Calculated properties

[PBE+D3(BJ)] HfSeS (P-3m1), biaxially strained by -3% in the (0001) plane: calculated VBM–CBM gap = 0.00 eV
[GGA-PBE] TiPtSi (F-43m), +0.5% uniaxial strain along [001]: energy relative to the unstrained structure = 0.143 meV/atom, uniaxial stress (tension positive) = 0.620 GPa
[r2SCAN+rVV10] AlB5N3P3 (Amm2): orientationally averaged effective hole mass (harmonic average) = 0.247 mₑ
[DFT-LDA] BiZnPbBr (P-6m2): atomic volume = 27.5 Å3/atom
[optB88-vdW] tetragonal BaO2 (I4/mmm): electron effective mass = 0.57 mₑ
[GGA-PBEsol] ordered Cd0.4Zn0.6S0.6Se0.4 (R3m): atomic volume = 22.7 Å3/atom
[HSE06@PBE] Al7YN8 (P4/mmm): calculated VBM–CBM gap = 1.68 eV
[PBE+D3(BJ)] Nb2O3Se (P3m1), biaxially strained by +1.5% in the (0001) plane: a = 3.111 angstrom, c-axis lattice parameter = 10.37 angstrom, density = 5.979 g/cm³, average nearest-neighbor distance = 2.185 angstrom, min. O–1NN distance = 2.061 angstrom, first-shell O bond distance (max.) = 2.318 angstrom